DFT results

gaseous NbCl5(NH2Me) by PBE0-D3(BJ) => permanent dipole moment 4.34 D, ε_HOMO -8.47 eV, calculated ΔE_HOMO-LUMO 4.62 eV, vibrational zero-point energy 197.3 kJ mol⁻¹, standard molar entropy at 298 K 477 J/(mol K), ω of the strongest IR band (harmonic) 380 cm^-1
two-atom system of uncharged Te and Lu in free space, lowest-energy state found, μ > 0 for Lu(δ+) polarity by scalar-relativistic r2SCAN => dipole moment μ at an interatomic distance of 0.4 Å 2.84 D, dipole moment μ at an interatomic distance of 0.45 Å 2.57 D, dipole moment μ at an interatomic distance of 0.5 Å 4.91 D, dipole moment μ at an interatomic distance of 0.6 Å 5.47 D, dipole moment μ at an interatomic distance of 0.7 Å 4.30 D, dipole moment μ at an interatomic distance of 0.8 Å 5.02 D
gaseous SiHCl2Br, name: bromodichlorosilane by ωB97M-V without VV10//ωB97X-D3(BJ) => permanent dipole moment 0.75 D, mean static electronic polarisability 10.9 Å^3
gaseous SiF2 by PBE0-D3(BJ) => permanent dipole moment 1.12 D, ε_HOMO -8.38 eV, calculated ΔE_HOMO-LUMO 6.16 eV, vibrational zero-point energy 12.2 kJ mol⁻¹, standard molar entropy at 298 K 257 J/(mol K), ω of the strongest IR band (harmonic) 860 cm^-1
gaseous GeF4(thf), name: tetrafluoro(tetrahydrofuran)germanium by ωB97M-V without VV10//ωB97X-D3(BJ) => permanent dipole moment 6.90 D
gaseous TaI3 by PBE0-D3(BJ) => total dipole moment 1.05 D, ε_HOMO -5.64 eV, calculated E_LUMO − E_HOMO 2.37 eV, E_ZPE 4.2 kJ mol⁻¹, standard molar entropy at 298 K 410 J/(mol K)
gaseous TaF4(NiPr2) by PBE0-D3(BJ) => permanent dipole moment 4.95 D, ε_HOMO -7.76 eV, calculated ΔE_HOMO-LUMO 6.15 eV, vibrational zero-point energy 536.5 kJ mol⁻¹, standard molar entropy at 298 K 534 J/(mol K), ω of the strongest IR band (harmonic) 634 cm^-1
two-atom system of uncharged Na and Ga in free space, lowest-energy state found, μ > 0 for Ga(δ+) polarity by scalar-relativistic r2SCAN => dipole moment μ at an interatomic distance of 0.15 Å -6.21 D, dipole moment μ at an interatomic distance of 0.2 Å -5.85 D, dipole moment μ at an interatomic distance of 0.25 Å -3.90 D, dipole moment μ at an interatomic distance of 0.3 Å -3.17 D, dipole moment μ at an interatomic distance of 0.35 Å -2.17 D, dipole moment μ at an interatomic distance of 0.4 Å -0.37 D